Calculated properties

Within DFT-r2SCAN, a Ga atom (bonded to 4 O; 3.93 Å from the defect) at an O vacancy holding two H (charge 0; as two H on metals; the missing O was bonded to 1 In, 1 Ga and 2 Zn; nearest metals Ga at 1.8 Å, Zn at 2.0 Å, In at 2.2 Å, Zn at 2.3 Å and In at 3.6 Å) in amorphous InGaZnO₄ generated with a cooling rate of 270 K/ps (remark: such values missed their lab check; a learned potential made the glass) is found to have a ⁷¹Ga quadrupole coupling constant (C_Q) of -16.7 MHz and an asymmetry parameter η of the electric field gradient tensor of 0.88.